{"formula": "CaSrBaF6", "sg": "P3m1", "xc": "r²SCAN", "energy of formation [eV per atom]": -4.18}